| Crystal | Space group | Case | Theory | Thermoelectric power (TEP) at 300 K with doping of 1e+18 per cubic centimetre [uV/K] | Thermoelectric power (TEP) at 300 K with doping of 1e+19 per cubic centimetre [uV/K] | Thermoelectric power (TEP) at 300 K with doping of 1e+20 per cubic centimetre [uV/K] | Thermoelectric power (TEP) at 300 K with doping of 1e+21 per cubic centimetre [uV/K] |
|---|---|---|---|---|---|---|---|
| half-Heusler DyAuPb | - | conduction electrons | hybrid DFT (HSE06) | -64 | -193 | -130 | -30 |
| lanthanum titanium oxynitride | I212121 | conduction electrons | HSE06 with spin–orbit coupling | -513 | -317 | -146 | -63 |